First-principles data

formula	space group	system	theory	remark	electronic density of states near the Fermi level (within about 0.2 eV) [states/eV per atom]
trigonal gallium indium arsenide (GaIn3As4)	P-3m1	+1.5% shear strain between [1-100] and [0001]	DFT (r2SCAN)	doubtful	0.359